First-principles data

Q: What does r2SCAN+rVV10 give for ordered Ba₀.₅Ca₀.₅PSe₃ (#4)?
A: The magnetic moment is 0.00 μB per atom.

Task: estimate the hybrid DFT (HSE06) result for PbThF6 (P-6m2).
Answer: heat of formation -3.52 eV atom⁻¹

Q: What does r2SCAN+rVV10 give for Li4Eu3GeAs2 (R-3m)?
A: The rigidity modulus is 31.1 GPa and the E-modulus is 74 GPa.

Task: estimate the r2SCAN+U+rVV10 result for NiVO₆H₆ (#146).
Answer: largest atom-resolved magnetic moment 1.69 μ_B, spontaneous magnetization 0.34 T and energetic preference for ferromagnetism over the lowest-lying alternative ordering 6 meV per magnetic atom

Q: What does r2SCAN+U give for FeCa₂O₄ (#157)?
A: The magnetic moment is 0.00 μB per atom.

Q: What does DFT (r2SCAN) give for MgSrLi₅N₃ (#160)?
A: The mass density is 2.90 g/cc, the formation energy with respect to competing phases is 44 meV atom⁻¹ and the E_coh per atom is 3.14 eV atom⁻¹.

Q: What does hybrid DFT (HSE06) give for La2Tm4O9 (R-3) (remark: 4f levels left out)?
A: The calculated minimum direct energy gap is 4.88 eV.

Q: What does DFT (r2SCAN) give for RuMnBaH₆ (#43)?
A: The maximum altermagnetic splitting ΔE_max is 0.29 eV, the average altermagnetic spin splitting is 0.064 eV and the energy of the lowest non-altermagnetic order relative to the lowest altermagnetic order is 1.1 meV per magnetic atom.

Q: What does DFT (r2SCAN) give for Ti2CdB2 (P-6m2)?
A: The heat of formation is -0.67 eV atom⁻¹.

Task: estimate the DFT (r2SCAN) result for KCuSe (P63/mmc) (remark: the crystal is unstable).
Answer: energy to release solid Se 0.88 eV per Se atom

Q: What does r2SCAN+U give for Mn2(SO4)3 (P21/c)?
A: The calculated band gap is 1.23 eV.

Q: What does r2SCAN+U give for MnZnK₂F₆ (#123)?
A: The relative volume increase over the lattice with all potassium extracted is 44.0 %, the V_avg for 100% K extraction is 4.91 V, the mean binding energy of potassium in the compound is 4.91 eV atom⁻¹, the ΔE vs. competing phases (all K extracted) is 131 meV atom⁻¹ and the energy above the convex hull with all potassium removed is 131 meV atom⁻¹.

Q: What does r2SCANh give for CdCaO₂ (#186)?
A: The heat of formation is -2.17 eV atom⁻¹.

Task: estimate the HSE06 under pressure (with r2SCAN's cells and pressures) result for Cs₃SeS₂ (#189).
Answer: HSE06 bandgap deformation potential dE_g/dlnV 1.64 eV and HSE06 volume deformation potential of the minimum direct band gap 0.46 eV

Task: estimate the DFT (r2SCAN) result for CeTl₉Te₆ (#87).
Answer: mass density 8.35 g/cc, formation energy with respect to competing phases -24 meV atom⁻¹ and E_coh per atom 2.87 eV atom⁻¹

Q: What does r2SCAN+U give for V2F7 (C2/c)?
A: The heat of formation is -3.07 eV atom⁻¹.

Q: What does DFT (r2SCAN) give for Ni₂YB₂ (#15)?
A: The mean atomic volume is 12.0 Å^3/atom.

Q: What does DFT (r2SCAN) give for Ag₃Th₇ (#186) (NSP calculation)?
A: The mass density is 10.87 g/cc, the E_coh per atom is 5.00 eV atom⁻¹ and the DOS at EF is 1.084 per eV per atom.

Q: What does DFT (r2SCAN) give for Al₃CuSc₂ (#166)?
A: The magnetic moment is 0.00 μB per atom.

Task: estimate the DFT (r2SCAN) result for LiNi2Be (Fm-3m).
Answer: mean atomic volume 9.3 Å^3/atom

Q: What does DFT (r2SCAN) give for IrCdLi₄O₆ (#5)?
A: The largest atom-resolved magnetic moment is 1.17 μ_B, the spontaneous magnetization is 0.00 T and the energetic preference for ferromagnetism over the lowest-lying alternative ordering is -42 meV per magnetic atom.

Q: What does r2SCAN+rVV10 give for Rb2Pt3O8 (Pmma)?
A: The mean atomic volume is 15.9 Å^3/atom.

Q: What does DFT (PBE) give for Au₃Tm (#12)?
A: The B0 is 111 GPa.

Task: estimate the r2SCAN+rVV10 with independent particles and HSE06's gap, where absorption reaches 1 per μm result for NbSiCl₈ (#12) (gap: HSE06, wavelength: 589, thickness: 500).
Answer: E(α = 1 μm⁻¹) 3.43 eV

Q: What does r2SCAN+rVV10 give for Bi₂Ca₂Ra (#62)?
A: The mean atomic volume is 36.6 Å^3/atom.

Task: estimate the r2SCAN+rVV10 result for Ni₂Te (#166).
Answer: mean atomic volume 17.4 Å^3/atom

Task: estimate the DFT (r2SCAN) result for Sc₅As₃P (#63).
Answer: mean atomic volume 20.9 Å^3/atom

Q: What does DFT (r2SCAN) give for Ga₇Dy₂Ge₅ (#1) (remark: 4f levels left out)?
A: The calculated band gap is 0.00 eV.

Q: What does r2SCAN+rVV10 give for RuCrBa₂O₆ (#225)?
A: The largest atom-resolved magnetic moment is 2.21 μ_B, the spontaneous magnetization is 0.00 T and the energetic preference for ferromagnetism over the lowest-lying alternative ordering is -293 meV per magnetic atom.

Q: What does hybrid DFT (HSE06) give for CdNaOF (#123)?
A: The calculated minimum direct energy gap is 2.90 eV.

Q: What does DFT (PBE) give for CrOF (#31)?
A: The largest atom-resolved magnetic moment is 2.21 μ_B, the spontaneous magnetization is 0.00 T and the energetic preference for ferromagnetism over the lowest-lying alternative ordering is -25 meV per magnetic atom.

Q: What does DFT (r2SCAN) give for ordered Sr₁.₇₅Ca₁.₂₅Cd (#99)?
A: The mean atomic volume is 40.5 Å^3/atom.